Computed values

## Sc4Al3Ga in Cm, monoclinic
DFT-PBEsol results
formation energy per atom: -0.5 eV atom⁻¹